| formula | symmetry | system | functional | result | measured |
|---|---|---|---|---|---|
| B2 CaCd | Pm-3m | - | r²SCAN | a-axis lattice constant 3.816 Å; density 4.556 g cm⁻³; average nearest-neighbor distance 3.305 Å; average distance from Cd to its 8 nearest neighbors 3.305 Å | a = 3.83 Å (bcc) |
| orthorhombic TaPt2Ni | Pmmn, orthorhombic | niobium dopant on a tantalum site, 1/8 substitution | r²SCAN | a-axis lattice constant 4.442 Å; lattice constant b 5.430 Å; c lattice constant 4.803 Å; average bond length at the dopant site (12 nearest neighbors) 2.736 Å; per-atom volume change ΔV/V0 0.046 % | - |
| Nb3Ni5Sb5 | C2 | - | r²SCAN | a-axis lattice constant 13.04 Å; lattice constant b 5.944 Å; c lattice constant 9.237 Å | - |
| rhombohedral CsLaS2 | R-3m, rhombohedral | - | HSE06 | a-axis lattice constant 4.330 Å; c lattice constant 24.16 Å; density 4.267 g cm⁻³; average nearest-neighbor distance 3.076 Å; average distance from S to its 3 nearest neighbors 2.919 Å | a = 4.306, c = 24.08 Å (α-NaFeO2 type, X-ray diffraction) |
| orthorhombic RbBa2TaO5 | Immm, orthorhombic | - | HSE06 | a-axis lattice constant 4.061 Å; lattice constant b 6.532 Å; c lattice constant 12.03 Å; density 6.462 g cm⁻³; average nearest-neighbor distance 2.274 Å; shortest interatomic distance 1.998 Å | - |
| tetragonal CaLa2Si2 | P4/mbm, tetragonal | zinc dopant on a silicon site, 1/12 substitution | r²SCAN | a-axis lattice constant 7.852 Å; c lattice constant 4.516 Å; d_avg (doped site to nearest atom) 2.490 Å; per-atom volume change ΔV/V0 0.492 % | - |
| cubic Ba2TiTaO6 | Fm-3m, cubic | - | r²SCAN | a-axis lattice constant 8.099 Å | - |
| trigonal Pt5S8Se2 | P-3m1, trigonal | antimony dopant on a selenium site, 1/6 substitution | r2SCAN+D3(BJ) | a-axis lattice constant 3.600 Å; c lattice constant 25.00 Å; average bond length at the dopant site (3 nearest neighbors) 2.617 Å; per-atom volume change ΔV/V0 -1.811 % | - |
| trigonal Ba3MnSb2O6 | P-3, trigonal | lanthanum dopant on a barium site (9-fold site), 1/9 substitution | r²SCAN | a-axis lattice constant 5.843 Å; c lattice constant 6.982 Å; average bond length at the dopant site (9 nearest neighbors) 2.735 Å; per-atom volume change ΔV/V0 -1.226 % | - |
| hexagonal Zr5NiSb3 | P63/mcm, hexagonal | gold dopant on a nickel site, 1/4 substitution | r²SCAN | a-axis lattice constant 8.639 Å; c lattice constant 5.813 Å; average bond length at the dopant site (8 nearest neighbors) 2.822 Å; per-atom volume change ΔV/V0 1.086 % | - |
| tetragonal Ag2TlAlS4 | I-4, tetragonal | - | r²SCAN | a-axis lattice constant 5.829 Å; c lattice constant 10.99 Å; density 5.117 g cm⁻³; average nearest-neighbor distance 2.372 Å; average distance from Ag to its 4 nearest neighbors 2.557 Å | - |
| orthorhombic CsAuZnTe2 | Cmme, orthorhombic | mercury dopant on a gold site, doped with 12.5% mercury | r²SCAN | a-axis lattice constant 6.652 Å; lattice constant b 14.67 Å; c lattice constant 7.273 Å; average bond length at the dopant site (2 nearest neighbors) 2.958 Å; per-atom volume change ΔV/V0 1.018 % | - |
| tetragonal ZnSnBi2 | I-42d, tetragonal | - | r²SCAN | a-axis lattice constant 6.511 Å; c lattice constant 13.10 Å | - |
| rhombohedral Sn2Ge3Te5 | R3m, rhombohedral | gallium dopant on a germanium site (site 1 of 3), doped with 16.7% gallium | r2SCAN+rVV10 | a-axis lattice constant 4.262 Å; c lattice constant 54.58 Å; average bond length at the dopant site (6 nearest neighbors) 3.029 Å; per-atom volume change ΔV/V0 -1.547 % | - |
| wolframite InTaO4 | - | platinum dopant on a tantalum site, doped with 12.5% platinum | HSE06 | a-axis lattice constant 4.820 Å; lattice constant b 5.784 Å; c lattice constant 5.185 Å; average bond length at the dopant site (6 nearest neighbors) 1.972 Å; per-atom volume change ΔV/V0 -0.201 % | - |
| rhombohedral Ti2InN | R-3m, rhombohedral | - | r²SCAN | a-axis lattice constant 3.069 Å; c lattice constant 21.11 Å; density 6.499 g cm⁻³; average nearest-neighbor distance 2.316 Å; shortest interatomic distance 2.094 Å | Ti2InN (P63/mmc): density = 6.54 g/cm³ (theoretical density from lattice parameters) |
| tetragonal La4Ge2As | I-42d, tetragonal | antimony dopant on an arsenic site, 1/4 substitution | r²SCAN | a-axis lattice constant 9.396 Å; c lattice constant 9.352 Å; average bond length at the dopant site (8 nearest neighbors) 3.328 Å; per-atom volume change ΔV/V0 1.418 % | - |
| Nb6Si5 | C2/c | - | r²SCAN | a-axis lattice constant 9.477 Å; lattice constant b 16.79 Å; c lattice constant 5.192 Å | - |
| wurtz-stannite Cu2HgSiS4 | - | manganese dopant on a mercury site, 1/4 substitution | HSE06 | a-axis lattice constant 7.608 Å; lattice constant b 6.503 Å; c lattice constant 6.268 Å; average bond length at the dopant site (4 nearest neighbors) 2.465 Å; per-atom volume change ΔV/V0 -0.824 % | - |
| tetragonal SrMnSi | P4/nmm, tetragonal | - | PBEsol | a-axis lattice constant 3.926 Å; c lattice constant 9.006 Å; density 4.083 g cm⁻³; average nearest-neighbor distance 2.615 Å; shortest interatomic distance 2.346 Å | - |
| Ni3AuO | Pm-3m | Ga substituting for Au, 1 in 7 | r²SCAN | a-axis lattice constant 3.823 Å; average bond length at the dopant site (12 nearest neighbors) 2.636 Å; per-atom volume change ΔV/V0 -0.696 % | - |
| MgSiO3 post-perovskite | Cmcm, orthorhombic | platinum dopant on a silicon site, doped with 25% platinum | HSE06 | a-axis lattice constant 2.777 Å; lattice constant b 9.179 Å; c lattice constant 6.762 Å; average bond length at the dopant site (6 nearest neighbors) 1.985 Å; per-atom volume change ΔV/V0 6.633 % | - |
| monoclinic YZnGeN3 | Cc, monoclinic | - | r²SCAN | a-axis lattice constant 10.34 Å; lattice constant b 5.904 Å; c lattice constant 5.199 Å | - |
| Sc4ZrCu | P4/mmm | Pt substituting for Cu, 1 in 4 | r²SCAN | a-axis lattice constant 3.212 Å; c lattice constant 12.96 Å; average bond length at the dopant site (8 nearest neighbors) 2.797 Å; per-atom volume change ΔV/V0 0.686 % | - |